| compound | symmetry | case | functional | remark | volume [Å³/atom] |
|---|---|---|---|---|---|
| Nb<sub>3</sub>WC<sub>3</sub> | R3m, #160 | - | HSE12s | - | 11.9 |
| NiMgO<sub>2</sub> | I4<sub>1</sub>/amd, #141 | -1% biaxial strain in the (001) plane | r²SCAN | not the ground state | 9.1 |
| TiAgNaRb<sub>2</sub>Se<sub>4</sub> | C222, #21 | - | LAK | - | 32.2 |
| GaLi<sub>3</sub> | Fm-3m, #225 | -3.6% biaxial strain in the (110) plane | PBEsol | - | 14.6 |